Simulation summary

Ba$_{8}$Y$_{3}$Pt$_{4}$O$_{18}$ (barium yttrium platinum oxide) (Pm-3m) by DFT-r2SCAN => average Bader volume per Ba atom 25.8 Å3, average Bader volume per Y atom 11.5 Å3, average Bader volume per Pt atom 22.2 Å3, average Bader volume per O atom 13.4 Å3
Ac$_{6}$AsP$_{5}$ (C2/m) by r2SCAN+rVV10 => average Bader volume per Ac atom 26.4 Å3, average Bader volume per As atom 38.0 Å3, average Bader volume per P atom 36.2 Å3
Mn2FeN2 (I4/mmm) by DFT-r2SCAN => average Bader volume per Mn atom 8.9 Å3, average Bader volume per Fe atom 12.9 Å3, average Bader volume per N atom 10.3 Å3
TlIr$_{2}$F$_{11}$ (thallium iridium fluoride) (Ibam) by DFT-r2SCAN => average Bader volume per Tl atom 30.6 Å3, average Bader volume per Ir atom 11.0 Å3, average Bader volume per F atom 15.3 Å3
ZrTiS$_{6}$ (zirconium titanium sulfide) (Pm) by r2SCAN+rVV10 => average Bader volume per Zr atom 11.8 Å3, average Bader volume per Ti atom 9.1 Å3, average Bader volume per S atom 22.9 Å3
YHfAs$_{2}$ (yttrium hafnium arsenide) (R-3m) by DFT-r2SCAN => average Bader volume per Y atom 15.3 Å3, average Bader volume per Hf atom 14.5 Å3, average Bader volume per As atom 28.8 Å3
Eu$_{2}$Co$_{3}$O$_{8}$ (europium cobalt oxide) (C2/m) by r2SCAN+U => average Bader volume per Eu atom 15.9 Å3, average Bader volume per Co atom 7.1 Å3, average Bader volume per O atom 11.9 Å3
BaMnN2 (Cmce) by DFT-r2SCAN => average Bader volume per Ba atom 24.4 Å3, average Bader volume per Mn atom 8.9 Å3, average Bader volume per N atom 15.5 Å3
Hf$_{4}$RhIr$_{3}$ intermetallic (I4/mmm) by DFT-r2SCAN => average Bader volume per Hf atom 12.6 Å3, average Bader volume per Rh atom 19.3 Å3, average Bader volume per Ir atom 23.5 Å3
Sc$_{2}$ZrMoO$_{8}$ (scandium zirconium molybdenum oxide) (Cmmm) by DFT-r2SCAN => average Bader volume per Sc atom 8.4 Å3, average Bader volume per Zr atom 10.3 Å3, average Bader volume per Mo atom 8.4 Å3, average Bader volume per O atom 13.6 Å3
CsCoHP3O10 (C2) by r2SCAN+U => average Bader volume per Cs atom 38.1 Å3, average Bader volume per Co atom 7.5 Å3, average Bader volume per H atom 1.1 Å3, average Bader volume per P atom 2.9 Å3, average Bader volume per O atom 16.6 Å3
InS (indium sulfide) (P-6m2) by r2SCAN+rVV10 => average Bader volume per In atom 22.8 Å3, average Bader volume per S atom 29.9 Å3